Simulation summary

Na2CrMoO4 in #10; r2SCAN+U; calculated energy gap: 2.73 eV
Ti4MoCu3 in #123; DFT (r2SCAN); calculated energy gap: 0.00 eV
RbKBeH4 in #63; hybrid DFT (HSE06); calculated energy gap: 5.40 eV
Ag2VF6 in #14; hybrid DFT (HSE06); calculated energy gap: 3.09 eV
TiNiRuZn in #47; DFT (r2SCAN); calculated energy gap: 0.00 eV
AgBiO2 in #12; hybrid DFT (HSE06); calculated energy gap: 2.50 eV
C14H11NO3S in #2; r2SCAN+rVV10; calculated energy gap: 2.60 eV
C8H2I3NO4Pb in #144; hybrid DFT (HSE06); calculated energy gap: 3.25 eV